r2SCAN run on Cr1 Os1 Ta2 in #225 finished: density ρ = 16.36 g/cm3, energy relative to the most stable decomposition products = -34 meV per atom, cohesive energy of the solid = 7.19 eV atom⁻¹, density of states at the Fermi level = 0.25 per eV per atom
HSE06 run on KZn4P3 in P4/mmm finished: calculated min. direct gap = 1.07 eV
PBE run on Al1 B6 Ti1 V1 in #160 finished: calculated band gap = 0.00 eV
r2SCAN run on Ag1 O6 Ta1 W1 in #146 finished: net spin moment = 0.00 Bohr magnetons per atom
PBE run on Ba1 Cr1 F7 Ni1 in #74 finished: density ρ = 4.12 g/cm3, cohesive energy of the solid = 4.61 eV atom⁻¹
r2SCAN run on Bi1 Y1 Zr1 in #139 finished: largest local moment = 0.13 μ_B, net magnetization = 0.07 T, modulus of the electron spin polarization P(E_F) = 29 %, lowest energy among non-FM spin configurations, referenced to FM = 2.2 meV per magnetic atom
PBEsol run on Cd3 Te4 Tl2 in #134 finished: atomic volume = 32.0 Å³/atom
HSEsol run on Cd1 Cu2 S4 Si1 in #121 finished: calculated band gap = 2.34 eV [experiment: Cd1 Cu2 S4 Si1 (orthorhombic, Pmn21): band gap 2.45 eV]
r2SCAN run on Cd1 Fe7 N2 in #123 finished: density ρ = 7.67 g/cm3, energy relative to the most stable decomposition products = 60 meV per atom, cohesive energy of the solid = 4.34 eV atom⁻¹, density of states at the Fermi level = 0.52 per eV per atom
r2SCAN run on As4 Ba1 Cs1 Fe4 in #65 finished: E_form = -0.51 eV atom⁻¹
r2SCAN run on Cl4 Cu1 Fe1 in #112 finished: density ρ = 2.92 g/cm3, energy relative to the most stable decomposition products = -37 meV per atom, cohesive energy of the solid = 3.27 eV atom⁻¹
r2SCAN run on Pt1 Ru8 W1 in #38 finished: atomic volume = 13.9 Å³/atom